Simulation summary

1. quartz (SiO₂) in P3₂21, (Mg_Si + Liᵢ) complex, charge state 0, total spin 1/2, approximate point group C1: HSE06 N↑ − N↓ summed over all Li atoms 0.00 electrons, N↑ − N↓ summed over all Mg atoms 0.00 electrons, N↑ − N↓ summed over all O atoms 1.01 electrons, N↑ − N↓ summed over all Si atoms -0.01 electrons
2. rutile SnO₂, Rh_Sn center, total magnetic moment 1 μB for q = 0 and 0 μB for q = -1: HSE06 (remark: such values missed their lab check) lattice relaxation energy in charge state 0, starting from the relaxed structure of charge state -1 0.68 eV, SHR in charge state 0, from the geometry of charge state -1 10, effective vibrational quantum ħΩ at charge 0 along the generalized coordinate Q between charge states 0 and -1 59 meV, lattice relaxation energy in charge state -1, starting from the relaxed structure of charge state 0 0.70 eV, SHR in charge state -1, from the geometry of charge state 0 11, effective vibrational quantum ħΩ at charge -1 along the generalized coordinate Q between charge states 0 and -1 60 meV
3. OsAl in Pm-3m, free-standing 0.64 nm thick (110) film, 3 atomic layers: r²SCAN g(EF), electronic density of states per atom at the Fermi level 1.01 states/(eV atom)
4. β-Si₃N₄(0001) covered with NH₂ (6.0 nm⁻²) and NH (6.0 nm⁻²), band of the N-H stretch of weakly hydrogen-bonded NH bonded to two Si (one mode per cell) at the reacting site before the step N-H* + Ru(EtCp)(dmpd) → N-Ru(EtCp)* + Hdmpd (dmpd = 2,4-dimethylpentadienyl), cell area 1.5 nm²: r2SCAN+rVV10 (remark: not checked against measurements) IR intensity per cell with the field normal to the surface 11 km/mol
5. amorphous Ga-Zn oxide (Ga:Zn = 1:2), O atom (bonded to 1 Ga and 3 Zn at 1.87 to 2.06 Å), defect-free, quenched sample 4: LAK on r2SCAN geometries (remark: such values missed their lab check; a learned potential made the glass) ¹⁷O NMR quadrupolar coupling parameter C_Q -2.22 MHz
6. monoclinic HfO₂ in P2₁/c, (Sr_Hf + Liᵢ) complex, total magnetic moment 1 μB for q = +2 and 0 μB for q = +1: HISS (remark: such values missed their lab check) emission FWHM at 0 K for electron capture in charge state +2 0.57 eV
7. SiO₂ on Si₀.₇₅Ge₀.₂₅(110) biaxially strained to the Si lattice constant, O atom (bonded to 2 Si at 1.61 Å with an angle of 146°; 3.5 Å from the defect's centre; 5.0 Å into the amorphous SiO2 from the interface) at an O vacancy (charge 0; 3.4 Å into the amorphous SiO2 from the interface) in a stack: r2SCAN ΔSCF on HSE06 geometries (remark: atoms' shifts narrowly missed their lab check; one small model of the interface) O 1s core-level shift relative to the same atom in the defect-free structure -0.12 eV
8. second saddle point along the reaction path for Hf–O bond rupture by HF in water-solvated Hf(OH)₃-OHf(OH)₃ (cluster model for HfO₂), 2 further explicit waters, etchant at 1 mol/L, a path on which the metal first binds the new group; at this point: Hf-O breaks: ωB97M-V/SMD//B3LYP-D4 WBI of the Hf–O bond to the leaving group 0.04, IAO charge on the central Hf atom 1.84 e, intrinsic atomic orbital (IAO) charge of the departing oxygen -0.88 e
9. amorphous In-Ga-Zn oxide (In:Ga:Zn = 5:1:6), O atom (bonded to 1 In, 1 Ga and 1 Zn; 3.04 Å from the defect) at an O vacancy with one H 2.1 Å away (charge -1; as H on metal; the missing O was bonded to 2 In and 2 Zn; the metals nearest to the vacant site are In at 1.4 Å, Zn at 2.2 Å, Zn at 2.6 Å, Zn at 2.7 Å and In at 2.7 Å): r²SCAN (remark: such values missed their lab check; a learned potential made the glass; the structure isn't a minimum in HSE06; it may ionize in a larger cell; metals trap two of the electrons, and in HSE06 such forms are almost never as stable as charge +1) ¹⁷O NMR quadrupolar coupling parameter C_Q 4.93 MHz, asymmetry parameter of the nuclear quadrupole interaction 0.78
10. gaseous MnCp(CO)2(PH3), name: dicarbonyl(cyclopentadienyl)(phosphine)manganese: G0W0@ωB97X-D3(BJ)//ωB97X-D3(BJ) (remark: not checked against measurements) ionization energy of occupied level 7, counted from the highest, degenerate levels grouped 13.3 eV, ionization energy of occupied level 8, counted from the highest, degenerate levels grouped 13.5 eV, ionization energy of occupied level 9, counted from the highest, degenerate levels grouped 14.1 eV, ionization energy of occupied level 10, counted from the highest, degenerate levels grouped 14.1 eV, ionization energy of occupied level 11, counted from the highest, degenerate levels grouped 14.1 eV, ionization energy of occupied level 12, counted from the highest, degenerate levels grouped 14.7 eV
11. the reaction CuH* → Cu* + H* on Al/Cu-terminated η2-CuAl(001) (axes b < c < a): optB88-vdW//rev-vdW-DF2 (remark: the same calculation in rev-vdW-DF2 missed its lab check) forward barrier Ea,fwd, referenced to the adsorbed reactant 1.02 eV
12. wurtzite AlN in P63mc, Tc on Al's site, charge -2, spin 2, about Cs symmetry, nucleus: Tc with 4 N at 2.13 to 2.28 Å, part of the defect and with the most spin: r2SCAN on HSE06 geometries (remark: not checked against measurements) ⁹⁹Tc quadrupole coupling χ = eQV_zz/h 33.8 MHz
13. the transition state of the gas-phase protolysis MoF5 + N2H4 → Mo(NH2NH)F4 + HF, doublet path: ωB97X-D3(BJ) length of the breaking Mo–F bond 2.21 Å, Mayer bond index of the breaking Mo···F bond 0.41, length of the breaking H–N bond 1.31 Å, Mayer bond index of the breaking H···N bond 0.39, Mo···N separation in the nascent bond 2.10 Å, Mayer bond order of the forming Mo-N bond 1.24
14. Ti in P6₃/mmc, Cl bound to a monovacancy, equilibrium vacancies, 1 bar Cl₂, compound formation excluded: PBEsol on rescaled r2SCAN geometries (remark: not checked against measurements) base-10 logarithm of the solid solubility of chlorine at 100 °C in atoms per matrix atom -9.7, base-10 logarithm of the solid solubility of chlorine at 400 °C in atoms per matrix atom -7.1, base-10 logarithm of the solid solubility of chlorine at 800 °C in atoms per matrix atom -5.8
15. amorphous InZnO_x (In/Zn = 5/1), O atom (neighbours In at 2.10 Å (which has 5 O), In at 2.12 Å (5 O), In at 2.30 Å (6 O), In at 2.31 Å (5 O); 2.43 Å from the defect) at an O vacancy (charge 0; the missing O was bonded to 4 In; nearest metals In at 1.9 Å, In at 2.3 Å, In at 2.5 Å, In at 2.7 Å and Zn at 3.1 Å), 1 eV smearing, energy calibration from the experimental ZnO peak position: r2SCAN with half a core hole (remark: not checked against measurements; a learned potential made the glass; it may ionize in a larger cell) O K-edge absorption intensity at the top of peak 1 of 3 (as a cross section) 1.05 Mb, O K-edge absorption cross section at the 2nd of 3 peaks 0.90 Mb, σ_peak (O K-edge XAS, peak 3 of 3) 0.78 Mb
16. oxidative addition Ru(CO)₃(g) + HF(g) → RuHF(CO)₃(g): ωB97X-D3(BJ) fluorine–hydrogen distance across the broken bond in the product 2.88 Å, Mayer bond order between the formerly bonded F and H atoms in the product 0.00, newly formed Ru–F bond distance in the product 1.95 Å, Mayer bond order of the new Ru-F bond in the product 0.65, newly formed Ru–H bond distance in the product 1.54 Å, Mayer bond order of the new Ru-H bond in the product 0.93
17. amorphous In-Zn oxide (In:Zn = 1:2), O atom (bonded to 2 In and 2 Zn; 2.94 Å from the defect) at an O vacancy (charge +2; the missing O was bonded to 2 In and 2 Zn; nearest metals In at 2.2 Å, Zn at 2.2 Å, In at 2.3 Å, Zn at 2.8 Å and Zn at 3.4 Å): r²SCAN (remark: such values missed their lab check; a learned potential made the glass) ¹⁷O NMR quadrupolar coupling parameter C_Q -3.29 MHz, asymmetry parameter of the nuclear quadrupole interaction 0.83
18. Al(C₂H₅)Cl₂* dissociation to Al(C₂H₅)Cl* + Cl* on the RuAl(110) surface exposing both Al and Ru: rev-vdW-DF2 (remark: the saddle is mainly another motion than the bond's breaking) TS Al···Cl distance (bond cleavage) 2.31 Å, ν‡ (magnitude of the imaginary frequency, fixed slab) 21 1/cm, net atomic Bader charges summed over the adsorbate in the transition state -0.06 e, E_ZPE(TS) − E_ZPE(IS) 0.00 eV
19. Si, (As_Si + S_Si) complex, charge 0, spin 1/2, about Cs symmetry, nucleus: Si with 4 Si at 2.35 to 2.37 Å, 3.75 Å from the atom with the most spin, mean of 2 alike: PBEsol on HSE06 geometries (remark: the cell is far too small for this state; the isotropic part lacks core polarization) A_iso(²⁹Si) -15.1 MHz, b(²⁹Si) (A∥ = a + 2b) -0.69 MHz
20. (CH₃)₂NNH₂_ad on the ruthenium (0001) facet already bearing Cp ligands at a surface density of 1.9 nm⁻², surface cell area 1.59 nm²: RPBE//rev-vdW-DF2 (remark: the same calculation in rev-vdW-DF2 missed its lab check on clean surfaces) E_ads (negative if bound) 0.23 eV
21. TaN in P6̄2m, Mg diffusing by the vacancy mechanism, Ta sublattice, paired with V_Ta, rich limits at the elemental references or the onset of spontaneous vacancy formation, other compounds not considered: RPBE on r2SCAN geometries (remark: the same calculation in r2SCAN missed its lab check; may not be converged with the cell's size; diffusion in real samples may be far faster) Ta-rich activation energy for diffusion via equilibrium vacancies 6.31 eV, N-rich activation energy for diffusion via equilibrium vacancies 4.34 eV
22. InGaZnO₄ in P2/m, (Al_Ga + Oᵢ) complex, no cation disorder, net spin moment per supercell 1 μB in charge state +1 and 0 μB in charge state 0: HISS (remark: such barriers missed their lab check, and real ones can be far lower) classical e⁻ capture barrier (CCD curve crossing, q_initial = +1) 0.20 eV, nonradiative electron capture barrier in the Marcus approximation, charge state +1 before capture 0.27 eV, Eb,p (classical, CC diagram, q = 0 before capture) 0.01 eV, non-radiative hole-capture barrier by Marcus theory, starting from charge state 0 0.02 eV
23. Al2SbAs in P-4m2, Se on As's site, an ordered alloy, with the pure elements as reservoirs: r2SCAN+rVV10 with HSE06 band edges (remark: not checked against measurements) defect formation energy E^f for a mid-gap Fermi level -0.28 eV, lowest-formation-energy charge state at midgap 1 e
24. α-Al₂O₃, Tiᵢ center: r²SCAN (remark: may be far off, from a poor partition) Bader charge on Ti for defect charge state q = -2 0.25 e